Simulation summary

InGa3Se2S2 [Pm], sheet, 1 layer by DFT (PBE) -> electron affinity χ 3.8 eV
ε-Bi2O3 [Pccn], (001) surface, 11.2 Å film by DFT (PBEsol) -> electron affinity χ 3.9 eV